Simulation summary

r2SCAN gives LaGa5Sn (space group No. 129) a volumetric mass density of 6.55 g cm⁻³, a cohesive energy per atom of 3.41 eV/atom and a density of states at the Fermi energy of 0.269 per eV per atom.
HSE06 predicts that Bi2NbO5Cl (space group No. 2) has a computed smallest valence-to-conduction band separation at the same k-point of 4.10 eV and a bandgap calculated with spin–orbit coupling (SOC) of 3.42 eV.
r2SCAN predicts that the (013) surface of Mo2P (space group Pnma) has a surface formation energy of 1.79 J/m².
PBEsol gives the (103) Mg2RhPt2 surface (space group No. 139) a surface formation energy of 1.66 J/m².
r²SCAN+rVV10 gives GeSbTe2I (space group No. 166) a volumetric mass density of 5.91 g cm⁻³, an energy relative to competing phases of 28 meV/atom and a cohesive energy per atom of 2.82 eV/atom.
r2SCAN gives the (010) K2Ir2PtGe3 surface (space group No. 63) a surface formation energy of 0.24 J/m².
r2SCAN predicts that CsCu2NbO4 (space group I4/mcm) has a volumetric mass density of 3.98 g cm⁻³, an energy relative to competing phases of 131 meV/atom and a cohesive energy per atom of 5.04 eV/atom.
r2SCAN predicts that the (001) In36GaBi35O surface (space group No. 8) has a surface formation energy of 0.15 J/m².